DFT results

| Compound | Symmetry | System | Functional | Remark | Result |
|---|---|---|---|---|---|
| 4H-silicon carbide | P63mc | defect pair of a Si-site vacancy and Si-site Ti, 4H polytype, charge -3, spin 1/2, on the hexagonal site of Si and the quasi-cubic site of Si, about C1 symmetry, nucleus: Si with 4 C at 1.83 to 1.90 Å, 1.83 Å from the atom with the most spin | r²SCAN on HSE06 geometries | the isotropic part lacks core polarization | isotropic ²⁹Si hyperfine coupling a 30.2 MHz; axial ²⁹Si hyperfine coupling b (A∥ = a + 2b) 0.63 MHz |
| MgIn | P4/mmm | - | PBEsol + Boltzmann transport with electron-phonon scattering | the same calculation in r2SCAN missed its lab check on Hall coefficients for a constant mean free path; the functionals disagree on the Hall coefficient's sign | ordinary weak-field Hall coefficient at 295 K (negative if electron-like) (field along a) -0.154 ×10⁻¹⁰ m³/C; ordinary weak-field Hall coefficient at 295 K (negative if electron-like) (field along c) -0.177 ×10⁻¹⁰ m³/C; ordinary weak-field Hall coefficient at 295 K (negative if electron-like) (averaged over directions) -0.162 ×10⁻¹⁰ m³/C; phonon-limited Hall mobility at 295 K (from the means over directions) 3.2 cm²/(V s) |
| amorphous ternary oxide containing indium and zinc in a mole ratio of 2 to 1 | - | In atom (neighbours O at 2.02, 2.06, 2.07 and 2.09 Å; nearest metal Zn at 3.16 Å; 2.63 Å from the defect) at an O vacancy (charge +1; the missing O was bonded to 2 In and 2 Zn; nearest metals In at 1.8 Å, Zn at 2.3 Å, Zn at 2.6 Å, In at 2.6 Å and Zn at 3.3 Å) | r²SCAN | not checked against measurements; a learned potential made the glass; it may ionize in a larger cell; this method's Ga and In couplings were 30 to 70% too small in two measured radicals; the isotropic part lacks core polarization; this form is never the stable one in HSE06 | isotropic ¹¹⁵In hyperfine coupling -21.3 MHz; principal ¹¹⁵In hyperfine value (smallest in size) -19.4 MHz; principal ¹¹⁵In hyperfine value (middle in size) -20.8 MHz; principal ¹¹⁵In hyperfine value (largest in size) -23.6 MHz |
| bare NiSi(010), in the setting Pnma, whose b is the shortest axis | - | etch step CCl4(g) → CCl2 (on 2 Ni) + 2 Cl (each on 1 Si), where the CCl2 is held only through its Cl, with no bond from its C to the surface (CCl4 breaking its C-Cl bond), 1.13 nm² cell | RPBE//r²SCAN+rVV10 | not checked against measurements; the surface is metastable, as it has a lower form | activation barrier (from the adsorbed state) 0.11 eV; transition-state energy (relative to the separated reactants) 0.38 eV; overall barrier (largest rise from any state to a later one) 0.38 eV |
| HfF4 (100) surface | - | reaction Hf(C2H5)3* + F* → Hf vacancy + HfF(C2H5)3(g) at a top Hf atom (originally bonded to 6 F), A = 1.52 nm² per surface cell | r²SCAN+rVV10 | not checked against measurements | desorption energy of the etch product 3.00 eV |
| single gas-phase pair of neutral C and S atoms | - | lowest-lying state found, rV(r)/(Z_1Z_2) in atomic units | scalar-relativistic r²SCAN | not checked against measurements; the basis may hold a barely bound electron too tightly | screening function (0.15 Å apart) 0.414 |
| gaseous W(O)H⁻ | - | triplet, anion of: hydridooxotungsten | ωB97M-V//ωB97X-D3(BJ) | - | electronic energy of the quintet relative to the triplet 0.34 eV |
| the (-203) twin boundary in β-Ga2O3 | - | - | r²SCAN | from thin grains and few k-points, so it can be tenths of an eV off; the two grains' band edges are offset, which narrows the gap; may depend on the cell's size | highest occupied level relative to the bulk valence band maximum 0.42 eV; lowest empty level relative to the bulk conduction band minimum -0.26 eV |
| amorphous ternary oxide containing indium and zinc in a mole ratio of 1 to 1 | - | In atom (bonded to 6 O; 3.06 Å from the defect) at interstitial H (charge -1; as H on metal; nearest metals Zn at 1.7 Å, In at 1.8 Å, In at 3.1 Å, Zn at 3.1 Å and In at 3.3 Å) | r²SCAN | not checked against measurements; a learned potential made the glass; usually not the lowest form at this charge; includes a lasting rearrangement of the glass; without the cell's charged background, about 0.2 eV higher per unit of positive charge; with the core hole its sign may differ | initial-state In 1s binding-energy shift (relative to its element's mean in the defect-free film) 0.02 eV; initial-state In 1s binding-energy shift (relative to the same atom without the defect) -0.43 eV |
| the reaction Ti(cyclo[CCHCHCHCH])(CH3)2(Cp)* → Ti(CH3)2(Cp)* + cyclo[CCHCHCHCH]* on Si-terminated C54-TiSi2(111) | - | - | r²SCAN+rVV10//rev-vdW-DF2 | this method puts whole depositions too far uphill; the surface itself rearranges | reaction energy (each species adsorbed separately) 0.44 eV |
| bare Ru(0001) surface | - | Cl atom (in Cl3W; bonded to W, and to Ru of the surface; one of 2 alike) of reacted WCl5 (split into Cl3W (on Ru) and 2 × Cl (on Ru)), at a coverage of 0.99/nm² | r²SCAN ΔSCF on r²SCAN+rVV10 geometries | not checked against measurements; other products may be lower | core-level Cl 2p3/2 binding-energy shift (relative to Cl bonded to H in gaseous HCl, after adding the adsorbate-free surface's work function) -3.72 eV; initial-state part of the Cl 2p3/2 shift (relative to Cl bonded to H in gaseous HCl, after adding the adsorbate-free surface's work function) 0.62 eV; final-state (screening) part of the Cl 2p3/2 shift (relative to Cl bonded to H in gaseous HCl, after adding the adsorbate-free surface's work function) -4.34 eV |
| monoclinic hafnium oxide | - | defect pair of an O-site vacancy and O-site N, charge -1, on the O site with 4 Hf at 2.14 to 2.25 Å, atom: O with 3 Hf at 2.02 to 2.15 Å and 1 N at 2.56 Å, 2.6 Å from the defect | r²SCAN | - | Bader charge of O (ground state) -1.29 e; change in the Bader charge of O (from the perfect crystal) 0.00 e |